DFT results

ordered LaP0.25As0.25Sb0.5 (space group P2/m, monoclinic) by optB88-vdW (remark: doubtful: it includes the strain energy of another functional's geometry) -> E_f -1.5 eV/atom
Pb2TeI2 (space group R-3m, rhombohedral) by optB88-vdW -> E_f -0.8 eV/atom
ordered AgGe0.5Si0.5Se2 (space group Fmm2, orthorhombic) by GGA-PBEsol -> E_f -0.2 eV/atom
strontium hexafluorosilicate (space group Fm-3m, cubic) by DFT-LDA -> E_f -3.7 eV/atom